{"compound": "F10 Gd3 Rb1", "space_group": "P6_3mc", "method": "r²SCAN", "electron density of states mass [m_e]": 38, "effective density of conduction states at 300 K [per cm³]": 5.9e+21, "distance to the next conduction band of its spin [eV]": 0.00, "hole mass [m_e]": 37, "hole density of states mass [m_e]": 13, "effective density of valence states at 300 K [per cm³]": 1.2e+21}
{"compound": "Bi2 Se2 Te1", "space_group": "Immm", "method": "r²SCAN+rVV10", "electron density of states mass [m_e]": 0.59, "effective density of conduction states at 300 K [per cm³]": 1.1e+19, "distance to the next conduction band [eV]": 0.15, "hole mass [m_e]": 0.28, "hole density of states mass [m_e]": 0.45, "effective density of valence states at 300 K [per cm³]": 7.5e+18}
{"compound": "Cl6 Hg3 Se2 Zr1", "space_group": "P-3m1", "method": "r²SCAN+rVV10", "electron density of states mass [m_e]": 2.4, "effective density of conduction states at 300 K [per cm³]": 9.1e+19, "distance to the next conduction band [eV]": 0.43, "hole mass [m_e]": 1.8, "hole density of states mass [m_e]": 3.9, "effective density of valence states at 300 K [per cm³]": 1.9e+20}
{"compound": "Rb3At2Br", "space_group": "Immm", "method": "r²SCAN+rVV10", "electron density of states mass [m_e]": 0.31, "effective density of conduction states at 300 K [per cm³]": 4.3e+18, "distance to the next conduction band [eV]": 1.91, "hole mass [m_e]": 1.7, "hole density of states mass [m_e]": 2.0, "effective density of valence states at 300 K [per cm³]": 7.3e+19}
{"compound": "Bi1 K2 Rb4 Sb1", "space_group": "P-6m2", "method": "r²SCAN+rVV10", "electron density of states mass [m_e]": 0.14, "effective density of conduction states at 300 K [per cm³]": 1.3e+18, "distance to the next conduction band [eV]": 2.02, "hole mass [m_e]": 3.3, "hole density of states mass [m_e]": 8.1, "effective density of valence states at 300 K [per cm³]": 5.7e+20}
{"compound": "Ca2 F8 Ga1 Na1", "space_group": "Cmmm", "method": "r²SCAN", "electron density of states mass [m_e]": 0.60, "effective density of conduction states at 300 K [per cm³]": 1.2e+19, "distance to the next conduction band [eV]": 2.22, "hole mass [m_e]": 15, "hole density of states mass [m_e]": 22, "effective density of valence states at 300 K [per cm³]": 2.6e+21}
{"compound": "Ag5 Ca2 F12", "space_group": "P-1", "method": "r²SCAN", "electron density of states mass [m_e]": 11, "effective density of conduction states at 300 K [per cm³]": 9.3e+20, "distance to the next conduction band of its spin [eV]": 0.00, "distance to the conduction bottom of the other spin [eV]": 0.01, "hole mass [m_e]": 8.4, "hole density of states mass [m_e]": 5.6}
{"compound": "Cl9 Cs3 Cu1 Mn2", "space_group": "C2/m", "method": "r²SCAN+U+rVV10", "electron density of states mass [m_e]": 0.91, "effective density of conduction states at 300 K [per cm³]": 2.2e+19, "distance to the next conduction band of its spin [eV]": 3.55, "hole mass [m_e]": 1.7, "hole density of states mass [m_e]": 4.1, "effective density of valence states at 300 K [per cm³]": 2.1e+20}
{"compound": "F11 Fe1 Zr2", "space_group": "Ibam", "method": "r²SCAN+U", "electron density of states mass [m_e]": 26, "effective density of conduction states at 300 K [per cm³]": 3.4e+21, "distance to the next conduction band of its spin [eV]": 0.00, "hole mass [m_e]": 11, "hole density of states mass [m_e]": 12, "effective density of valence states at 300 K [per cm³]": 9.8e+20}
{"compound": "Br4 K2 Se1", "space_group": "I4/mmm", "method": "r²SCAN+rVV10", "electron density of states mass [m_e]": 2.7, "effective density of conduction states at 300 K [per cm³]": 1.1e+20, "distance to the next conduction band [eV]": 0.89, "hole mass [m_e]": 5.9, "hole density of states mass [m_e]": 10, "effective density of valence states at 300 K [per cm³]": 8.1e+20}
{"compound": "CdGaSbTe", "space_group": "R3m", "method": "r²SCAN+rVV10", "electron density of states mass [m_e]": 0.036, "effective density of conduction states at 300 K [per cm³]": 1.7e+17, "distance to the next conduction band [eV]": 1.33, "hole mass [m_e]": 0.33, "hole density of states mass [m_e]": 0.83, "effective density of valence states at 300 K [per cm³]": 1.9e+19}
{"compound": "NaB15", "space_group": "I212121", "method": "r²SCAN", "electron density of states mass [m_e]": 1.4, "effective density of conduction states at 300 K [per cm³]": 4.1e+19, "distance to the next conduction band [eV]": 1.25, "hole mass [m_e]": 0.81, "hole density of states mass [m_e]": 1.3, "effective density of valence states at 300 K [per cm³]": 3.7e+19}
{"compound": "CsNa2NbO4", "space_group": "I-42m", "method": "r²SCAN", "electron density of states mass [m_e]": 0.63, "effective density of conduction states at 300 K [per cm³]": 1.3e+19, "distance to the next conduction band [eV]": 1.47, "hole mass [m_e]": 3.1, "hole density of states mass [m_e]": 10, "effective density of valence states at 300 K [per cm³]": 8.2e+20}
{"compound": "Hg1 In2 S4", "space_group": "Fd-3m", "method": "r²SCAN", "electron density of states mass [m_e]": 0.093, "effective density of conduction states at 300 K [per cm³]": 7.2e+17, "distance to the next conduction band [eV]": 0.74, "hole mass [m_e]": 1.2, "hole density of states mass [m_e]": 7.2, "effective density of valence states at 300 K [per cm³]": 4.8e+20}
{"compound": "C14H10BrNO2", "space_group": "Cc", "method": "r²SCAN+rVV10", "electron density of states mass [m_e]": 11, "effective density of conduction states at 300 K [per cm³]": 8.7e+20, "distance to the next conduction band [eV]": 0.00, "hole mass [m_e]": 24, "hole density of states mass [m_e]": 15, "effective density of valence states at 300 K [per cm³]": 1.5e+21}
{"compound": "C8H8BrNO", "space_group": "P-1", "method": "r²SCAN+rVV10", "electron density of states mass [m_e]": 8.5, "effective density of conduction states at 300 K [per cm³]": 6.2e+20, "distance to the next conduction band [eV]": 0.00, "hole mass [m_e]": 24, "hole density of states mass [m_e]": 12, "effective density of valence states at 300 K [per cm³]": 1e+21}
{"compound": "Hf1 Li2 Mg1 Se4", "space_group": "P2/m", "method": "r²SCAN", "electron density of states mass [m_e]": 1.1, "effective density of conduction states at 300 K [per cm³]": 2.9e+19, "distance to the next conduction band [eV]": 1.55, "hole mass [m_e]": 0.79, "hole density of states mass [m_e]": 1.7, "effective density of valence states at 300 K [per cm³]": 5.4e+19}
{"compound": "InHf3F15", "space_group": "R-3c", "method": "r²SCAN", "electron density of states mass [m_e]": 1.8, "effective density of conduction states at 300 K [per cm³]": 6.2e+19, "distance to the next conduction band [eV]": 0.06, "hole mass [m_e]": 21, "hole density of states mass [m_e]": 21, "effective density of valence states at 300 K [per cm³]": 2.4e+21}
{"compound": "O8 Os1 Tc2", "space_group": "P-3m1", "method": "r²SCAN+rVV10", "electron density of states mass [m_e]": 5.8, "effective density of conduction states at 300 K [per cm³]": 3.5e+20, "distance to the next conduction band [eV]": 0.14, "hole mass [m_e]": 0.57, "hole density of states mass [m_e]": 1.8, "effective density of valence states at 300 K [per cm³]": 5.8e+19}
{"compound": "Li2 Nb1 Ru2 Si2 Ta1", "space_group": "P-4m2", "method": "r²SCAN", "electron density of states mass [m_e]": 0.36, "effective density of conduction states at 300 K [per cm³]": 5.3e+18, "distance to the next conduction band [eV]": 0.11, "hole mass [m_e]": 0.65, "hole density of states mass [m_e]": 1.4, "effective density of valence states at 300 K [per cm³]": 4.3e+19}
{"compound": "CeYO2S", "space_group": "P3m1", "method": "r²SCAN", "electron density of states mass [m_e]": 2.2, "effective density of conduction states at 300 K [per cm³]": 8.1e+19, "distance to the next conduction band of its spin [eV]": 0.37, "distance to the conduction bottom of the other spin [eV]": 0.31, "hole mass [m_e]": 24, "hole density of states mass [m_e]": 13}
{"compound": "Sr6ScAl(BO3)6", "space_group": "R-3", "method": "r²SCAN", "electron density of states mass [m_e]": 25, "effective density of conduction states at 300 K [per cm³]": 3.2e+21, "distance to the next conduction band [eV]": 0.00, "hole mass [m_e]": 17, "hole density of states mass [m_e]": 20, "effective density of valence states at 300 K [per cm³]": 2.2e+21}
{"compound": "Cl3 Ga1 K1", "space_group": "P2_1/c", "method": "r²SCAN+rVV10", "electron density of states mass [m_e]": 4.4, "effective density of conduction states at 300 K [per cm³]": 2.3e+20, "distance to the next conduction band [eV]": 0.00, "hole mass [m_e]": 10, "hole density of states mass [m_e]": 8.4, "effective density of valence states at 300 K [per cm³]": 6.1e+20}
{"compound": "Hf1 O6 V2", "space_group": "Cm", "method": "r²SCAN+U", "electron density of states mass [m_e]": 7.5, "effective density of conduction states at 300 K [per cm³]": 5.1e+20, "distance to the next conduction band of its spin [eV]": 0.17, "hole mass [m_e]": 20, "hole density of states mass [m_e]": 18, "effective density of valence states at 300 K [per cm³]": 1.9e+21}